Simulation summary

•Ge≡Ge3 defect near the GeO2/Ge(001) interface, 1.5 Å into the Ge from interface 2, total charge 0, reaction: Ge• + H2O → Ge-OH + H by RPBE (remark: one path at one site in one model; not checked against measurements) → initial-state energy relative to the isolated neutral dangling bond and gas-phase H2O 0.42 eV